DFT results

crystal & space group & case & theory & remark & total spin population on the N atoms [electrons] & total spin population on the Si atoms [electrons] & total spin population on the Ta atoms [electrons] \\
\hline
β-Si3N4 & P63/m & interstitial Ta, charge -2, spin 1/2, about C1 symmetry & DD-PBE0 on HSE06 geometries & a lower, rearranged state exists & 0.17 & 0.05 & 0.78 \\